Q: What does r2SCAN meta-GGA give for titanium disilicide (TiSi2) (space group P6_222) (C40, [-12-10](0001) shear, all other σij = 0)?
A: The strain normal to the shear plane at 1.4% shear strain is 0.0 %, the strain normal to the shear plane at 3.5% shear strain is 0.0 %, the strain normal to the shear plane at 7% shear strain is 0.0 %, the strain normal to the shear plane at 10.5% shear strain is -0.1 %, the strain normal to the shear plane at 14% shear strain is -0.3 % and the strain normal to the shear plane at 17.5% shear strain is -0.6 %.

Task: estimate the r2SCAN+rVV10 result for the reaction Ti(NMe2)3* → Ti(NMe2)2* + NMe2* (further dissociation; following Ti(NMe2)4 → Ti(NMe2)3* + NMe2*; the grafted Ti is bonded to three N of the surface) on bare β-Si3N4(0001) (cell area 1.50 nm²) (remark: the saddle may be that of another motion).
Answer: change in outward electric dipole moment per cell on forming the activated complex from the unreacted surface 0.08 e Å

Q: What does ωB97X-D3(BJ) give for W(CO)5 + PH3 → WH(PH2)(CO)5 (gas phase, oxidative addition) (remark: a species has a lower, rearranged form)?
A: The q(W) (Hirshfeld, product) is 0.04 e.

Q: What does r2SCAN on HSE06 geometries give for a S–Ga defect pair (S(As)–Ga(As)) in gallium(III) arsenide (GaAs) (charge 0, spin 1/2, about C1 symmetry, nucleus: Ga with 1 Ga at 2.38 Å, 2 As at 2.47 to 2.49 Å and 1 S at 2.52 Å, 2.38 Å from the atom with the most spin) (remark: sensitive to the k-mesh; the isotropic part lacks core polarization; in a test radical the isotropic part was over 25% off the all-electron value)?
A: The A_iso(⁶⁹Ga) is -33.6 MHz and the ⁶⁹Ga anisotropic hyperfine parameter b (A∥ = a + 2b) is 5.76 MHz.

Q: What does DD-PBE0 on HSE06 geometries give for an oxygen divacancy (V(O)–V(O)) in zircon (ZrSiO4) (spin-1/2 center with charge -3 and roughly C1 symmetry)?
A: The total oxygen spin population is 0.19 electrons, the total silicon spin population is 0.07 electrons and the total zirconium spin population is 0.73 electrons.

Q: What does binary-encounter-Bethe (BEB) theory on G0W0 levels//ωB97X-D3(BJ) give for gaseous V(OH)4 (name: tetrahydroxovanadium) (remark: not checked against measurements)?
A: The peak electron-impact total ionization cross section (TICS) is 12.0 Å² and the electron energy at the ionization cross section maximum is 94 eV.

Q: What does r2SCAN meta-GGA give for an extra In atom in amorphous WSi2 (relaxed from the largest voids, mean over sites) (remark: not checked against measurements; a learned potential made the glass)?
A: The insertion energy relative to bulk In is 1.24 eV.

Task: estimate the r2SCAN ΔSCF on r2SCAN+rVV10 geometries result for a surface Si atom (bonded to Si and 2 Ge, and to Cl of the adsorbate; 0.7 Å below the adsorbate-free surface's top heavy atom) beside intact adsorbed MoO2Cl2 on clean Si0.5Ge0.5(100)-p(2×2) with buckled dimers (at a coverage of 0.82/nm²) (remark: its lab check passed, but had no case like this; one random arrangement of the alloy; at best metastable, as a reacted form is lower).
Answer: Si 2p3/2 core ionization energy (relative to the vacuum level of the surface with no adsorbate, calibrated using one experimental peak) 104.90 eV, Si 2p3/2 CLS relative to the substrate component 0.69 eV, initial-state contribution to the Si 2p3/2 core-level shift relative to the substrate peak 0.66 eV and Si 2p3/2 core-level shift from the substrate line (final-state part only) 0.03 eV

Task: estimate the DD-r2SCAN result for a vacancy–Sc defect pair (V(C)–Sc(Si)) in 4H-silicon carbide (on a hexagonal C lattice site and a quasi-cubic Si lattice site, total spin moment 0 μB in the +1 charge state and 1 μB in the 0 charge state) (remark: such barriers missed their lab check, and real ones can be far lower).
Answer: Marcus barrier height for electron trapping at the defect with charge +1 0.97 eV, ΔEb for hole capture, q = 0 (classical, from potential energy curves along the configuration coordinate) 0.70 eV and activation barrier for capture of a hole at charge 0, Marcus model 0.66 eV

Task: estimate the HSE06 hybrid DFT result for V_O near the interfaces of a ZrO2/SiO2 bilayer on Si(001) (in amorphous ZrO2, 4.7 Å away from interface 3, which is the second interface between SiO2 and ZrO2, with 3 bonds to Zr) (remark: one site in one model; shallow levels aren't counted; the defect moves or rebonds away from this site; a lower structure may be missing).
Answer: single stable charge state over the full range of EF in the Si gap 2 e

Q: What does r2SCAN+rVV10 give for the reaction Te-O + HF → Te-F + H-O of one molecule with one Te-O bond in a-TeO2 (one typical bond, r = 1.91 Å, θ(Te–O–Te) = 131°, nearest neighbors of attacked Te: 3 O, of leaving O: 2 Te) (remark: a learned potential made the glass)?
A: The calculated supercell bandgap at the Γ point prior to insertion of the molecule is 3.04 eV.

Task: estimate the r2SCAN on HSE06 geometries result for an Y–Ti defect pair (Y(Al)–Ti(Al)) in aluminum nitride (AlN) (charge 0, spin 1/2, about Cs symmetry, nucleus: Al with 4 N at 1.88 to 1.92 Å, 2.99 Å from the atom with the most spin).
Answer: aluminum-27 nuclear quadrupole coupling eQV_zz/h 2.70 MHz and ∫(ρ↑ − ρ↓) dV over the atom's Voronoi cell 0.009 electrons

Task: estimate the transition-state theory with Eckart tunneling on PBE0-D3(BJ)//ωB97X-D3(BJ) result for the gas-phase abstraction Ti(CH3CH(CH3)O)4 + OH → Ti(CH3CH(CH2)O)(CH3CH(CH3)O)3 + H2O (remark: not checked against measurements; overstated, as the saddle lies below the reactants).
Answer: log₁₀[k∞(100 °C)/(cm³ molec⁻¹ s⁻¹)] -9.6, log₁₀[k∞(200 °C)/(cm³ molec⁻¹ s⁻¹)] -10.3, log₁₀[k∞(300 °C)/(cm³ molec⁻¹ s⁻¹)] -10.8 and log₁₀[k∞(400 °C)/(cm³ molec⁻¹ s⁻¹)] -11.1

Q: What does DFT (PBEsol) give for adsorbed N* on the (111) facet of cobalt (Co) (space group Fm-3m) (unreconstructed vicinal (332), close-packed B-type steps (triangular microfacet), terrace width 11.3 Å, one N per 7.3 Å of step length, N in an fcc site at the step, bound to 2 step-edge and 1 terrace Co)?
A: The N site moment, m(N) is 0.1 Bohr magnetons.

Task: estimate the optB88-vdW//rev-vdW-DF2 result for the hfac (hexafluoroacetylacetonate) H-loss step Ir(hfac)(CO)2* → Ir(CF3C(O)CC(CF3)O)(CO)2* + H* on Ir(211) precovered with 7.7 CO per nm² (1.82 nm² cell, hfac: hexafluoroacetylacetonate) (remark: the same calculation in rev-vdW-DF2 missed its lab check on clean surfaces' barriers; it may split as it lands).
Answer: activation barrier relative to the adsorbed reactant 1.63 eV

Task: estimate the r2SCAN+rVV10 result for the reaction O-AlMeCl* + H2 → O-AlHCl* + CH4 (co-reactant's ligand exchange; following O-H* + AlMe2Cl → O-AlMeCl* + CH4; the grafted Al is bonded to one O and one OH of the surface) on hydroxylated α-cristobalite SiO2(101) (single silanols, 4.9 OH/nm²) (cell area 1.63 nm²).
Answer: saddle-point distance R(H···C) of the bond formed in the reaction 1.38 Å, saddle-point distance R(Al···H) of the bond formed in the reaction 1.73 Å, H-H distance at the transition state (a bond that the reaction breaks) 1.14 Å, TS bond length of the scissile Al-C bond 2.17 Å and lower bound on the magnitude of the unstable-mode frequency at the transition state 1266 cm⁻¹